Calculated properties

wurtzite AlN (P63mc), B on Al's site next to Y on Al's site, charge 0 | r²SCAN (remark: such values missed their lab check) | initial-state N 1s core-level binding energy shift relative to the pristine crystal for an atom 1.1 Å from the defect center: 0.07 eV | initial-state N 1s core-level binding energy shift relative to the pristine crystal for an atom 2.1 Å from the defect center: -0.53 eV | initial-state contribution to the N 1s XPS binding-energy shift from the pristine crystal, averaged over 2 atoms 2.6 Å from the defect centre: 0.69 eV | initial-state contribution to the N 1s XPS binding-energy shift from the pristine crystal, averaged over 2 atoms 3.0 Å from the defect centre: -0.58 eV | initial-state N 1s core-level binding energy shift relative to the pristine crystal for an atom 3.5 Å from the defect center: -0.27 eV
h-BN (P63/mmc), Si on B's site next to interstitial H, at the measured lattice, charge 0 | r²SCAN (remark: such values missed their lab check) | initial-state contribution to the N 1s XPS binding-energy shift from the pristine crystal, averaged over 3 atoms 2.0 Å from the defect centre: -0.39 eV | initial-state N 1s core-level binding energy shift relative to the pristine crystal for an atom 2.8 Å from the defect center: -0.10 eV | initial-state contribution to the N 1s XPS binding-energy shift from the pristine crystal, averaged over 3 atoms 3.1 Å from the defect centre: 0.18 eV